Computed values

When P substituting for O (5-fold site) in Cd2SnO4 in Pbam (1 in 16) is calculated with optB86b-vdW (remark: doubtful), the net spin moment of the cell is 0.499 μB and the largest spin moment on one atom is 0.110 μB. When an IrCo3(11-20) slab in P-6m2, hexagonal (5.2-Å-thick slab) is calculated with GGA-PBEsol, the surface energy is 2.91 J/m2. We ran HLE16 on Ga2AlPAs2 in Imm2 and found that its mean electron mass is 0.11 m_e. When Mg2CdZnS4 in P3m1, trigonal is calculated with HSE, the calculated widest gap near the Fermi level is 2.899 eV and the calculated gap between filled and empty levels is 2.899 eV. When a neutral Al-on-In antisite in In3GaAl2N6 in R3 (24-atom cell) is calculated with HSE, the calculated widest gap near the Fermi level is 2.064 eV and the calculated gap between filled and empty levels is 2.064 eV. We ran HSE06@PBE on LaAlO3 in Imma, orthorhombic and found that its calculated band gap is 5.49 eV. As measured, LaAlO3 (perovskite) has a band gap of 5.6 eV (d-state bandgap). We ran HISS+SOC on an In3P2Sb(110) slab in Cmc2_1, orthorhombic (12.7-Å-thick slab) and found that its calculated band gap is 1.77 eV. We ran GGA-PBEsol on CGe3 in Pmmn, orthorhombic and found that its density of states within about 0.4 eV of the Fermi level is 0.082 states/eV per atom.